crystal; space group; system; functional; remark; net reaction energy per atom removed [eV]
bulk solid phase of LaF₃; P-3c1; etch reaction LaF3(s) + HCOOH(g) → LaF2(HCOO)(g) + HF(g); r2SCAN+rVV10; -; 4.39
NiCl₂(10-14) surface; -; reaction Ni* + 2 Cl* + CNCH3(g) → Ni vacancy + NiCl2(CNCH3)(g) at a top Ni atom (originally bonded to 5 Cl), in-plane supercell area: 1.44 nm2; HSE06-D3(BJ)//r2SCAN+rVV10; "not checked against measurements; another spin state is close in energy"; 2.07
bulk solid phase of AlF₃; R-3c; etch reaction AlF3(s) + HI(g) → AlF2I(g) + HF(g); HSE06-D3(BJ)//r2SCAN+rVV10; only r2SCAN+rVV10 has a lab check's verdict; 3.35
bulk Y2O3; Ia-3; etch reaction 1/2 Y2O3(s) + 3 H(Me2amd)(g) → Y(Me2amd)3(g) + 1.5 H2O(g) (Me2amd = N,N'-dimethylacetamidinate); rev-vdW-DF2//r2SCAN+rVV10; only r2SCAN+rVV10 has a lab check's verdict; 2.04
fluorinated β-Ga2O3(010), with 11.6 F per nm²; -; reaction Ga* + 3 F* + 2 SiI4(g) → Ga vacancy + GaFI2(g) + 2 SiFI3(g) at a top Ga atom (originally bonded to 3 F and 2 O), 1.37 nm² cell; ωB97M-V//r2SCAN+rVV10; "r2SCAN+rVV10 missed its lab check on which materials etch; the surface is metastable, as it has a lower form"; 2.56
NiF₂(110) surface; -; reaction Ni* + 2 F* + 2 CH4(g) → Ni vacancy + Ni(CH3)2(g) + 2 HF(g) at a top Ni atom (originally bonded to 5 F), in-plane supercell area: 1.20 nm2; HSE06-D3(BJ)//r2SCAN+rVV10; "r2SCAN+rVV10 missed its lab check on which materials etch; another spin state is close in energy"; 7.79
fluorinated α-Al₂O₃(0001) with 15.3 F/nm²; -; reaction Al* + 3 F* + Ga(NMe2)3(g) → Al vacancy + AlF2(NMe2)(g) + GaF(NMe2)2(g) at a top Al atom (originally bonded to 3 O and 3 F), in-plane supercell area: 1.37 nm2; HSE06-D3(BJ)//r2SCAN+rVV10; r2SCAN+rVV10 missed its lab check on which materials etch; 4.75
surface-fluorinated rutile-type SnO₂(110) with an areal F density of 9.3 nm⁻²; -; reaction Sn* + 4 F* + SiH4(g) → Sn vacancy + SnHF3(g) + SiH3F(g) at a top Sn atom (originally bonded to 5 O and 1 F), in-plane supercell area: 1.29 nm2; ωB97M-V//r2SCAN+rVV10; "r2SCAN+rVV10 missed its lab check on which materials etch; sensitive to the slab's thickness"; 4.88
MgCl₂(10-14) surface; -; reaction Mg* + 2 Cl* + 2 C2H6(g) → Mg vacancy + Mg(C2H5)2(g) + 2 HCl(g) at a top Mg atom (originally bonded to 5 Cl), in-plane supercell area: 1.56 nm2; rev-vdW-DF2//r2SCAN+rVV10; r2SCAN+rVV10 missed its lab check on which materials etch; 7.77
fluorinated m-HfO₂(-111) with 18.3 F/nm²; -; reaction Hf* + 4 F* + 2 CH3CN(g) → Hf vacancy + HfF4(CH3CN)2(g) at a top Hf atom (originally bonded to already come out onto the surface, 6.3 Å from its site, and has 6 F), 1.31 nm² cell of a rebuilt version of the surface; RPBE//r2SCAN+rVV10; "not checked against measurements; the surface has many rebuilt forms, and lower ones may exist; the surface is metastable, as it has a lower form"; 0.36
bulk ZnO; P63mc; etch reaction ZnO(s) + 2 HCl(g) + THF(g) → ZnCl2(THF)(g) + H2O(g); ωB97M-V//r2SCAN+rVV10; only r2SCAN+rVV10 has a lab check's verdict; -0.80
HfF4(100); -; reaction Hf* + 4 F* + 2 SiBr4(g) → Hf vacancy + HfF2Br2(g) + 2 SiFBr3(g) at a top Hf atom (originally bonded to 6 F), 1.52 nm² cell; ωB97M-V//r2SCAN+rVV10; r2SCAN+rVV10 missed its lab check on which materials etch; 2.98
ScF₃(100) at its fivefold site; -; reaction Sc* + 3 F* + 2 Si(CH3)3(OCH3)(g) → Sc vacancy + ScF(OCH3)2(g) + 2 SiF(CH3)3(g) at a top Sc atom (originally bonded to 5 F), in-plane supercell area: 1.62 nm2; RPBE//r2SCAN+rVV10; "r2SCAN+rVV10 missed its lab check on which materials etch; the vacancy's form may be peculiar to r2SCAN+rVV10"; 4.50
bulk solid phase of GaF₃; R-3c; etch reaction GaF3(s) + C2H6(g) → GaF2(C2H5)(g) + HF(g); RPBE//r2SCAN+rVV10; only r2SCAN+rVV10 has a lab check's verdict; 1.69
ZnCl₂(100) (δ polymorph); -; reaction Zn* + 2 Cl* + H(Me2amd)(g) → Zn vacancy + ZnCl(Me2amd)(g) + HCl(g) (Me2amd = N,N'-dimethylacetamidinate) at a top Zn atom (originally bonded to 4 Cl), in-plane supercell area: 1.82 nm2; r2SCAN+rVV10; this method missed its lab check on which materials etch; 3.06
amorphous AlOF; -; reaction Al* + 3 F* + 2 SiCl4(g) → Al vacancy + AlFCl2(g) + 2 SiFCl3(g) at a top Al atom (originally bonded to 4 F and 2 O), 1.39 nm² cell of a rebuilt version of the surface; rev-vdW-DF2//r2SCAN+rVV10; "r2SCAN+rVV10 missed its lab check on which materials etch; one site of one small amorphous model"; 4.19